Computed values

Task: estimate the r²SCAN result for BaFeO2H (No. 123) (spins up-up-down) (remark: doubtful).
Answer: energy relative to the FM-initialized state -162.3 meV per Fe atom